Simulation summary

compound & symmetry & system & method & electron effective mass [m_e] \\
\hline
MgTiN2 & I-42d, tetragonal & - & MS1 & 0.85 \\
GeS2 & I-42d, tetragonal & +1% biaxial strain parallel to (100) & PBEsol & 0.87 \\